With r2SCAN+D4, we obtain for β-As2Te3 (R-3m) a calculated density of 6.20 g/cc. Experiment gives As2Te3 (monoclinic, C2/m) a density of 6.25 g/cm³.
Calculations on TlSbS2 (R-3m) with HSE06 yield a calculated E_gap of 0.44 eV. In the lab, TlSbS2 (P-1) shows a band gap of 1.67 eV (direct).
With r2SCAN+rVV10, we obtain for PtCaN (P4/mmm) a formation enthalpy of -0.84 eV atom⁻¹.
Calculations on Li4ScAl3 (Im-3m) with r²SCAN yield a calculated density of 1.91 g/cc, an atomisation energy per atom of 2.69 eV atom⁻¹ and a DOS(EF) of 0.244 per eV per atom.